{"compound": "Al8C4S3O", "space_group": "R3m, rhombohedral", "method": "MACE-MPA-0 (machine-learned potential)", "mean atomic volume [Å^3/atom]": 15.1}
{"compound": "SnBi(001) slab", "space_group": "Cmce, orthorhombic", "system": "13.0 Å film", "method": "PBE", "remark": "doubtful", "average DOS within approximately ±0.2 eV of the Fermi level [states/eV per atom]": 0.487}
{"compound": "ZrBr4", "space_group": "P2/c, monoclinic", "method": "HSE06", "calculated band-gap energy [eV]": 3.78}
{"compound": "Mg2SiO4", "space_group": "P-3m1, trigonal", "system": "chlorine on the oxygen site (ClO) (site 2 of 2), 1 in 24", "method": "r²SCAN", "remark": "doubtful: it includes the strain energy of another functional's geometry", "substitution energy E_sub [eV]": 5.85}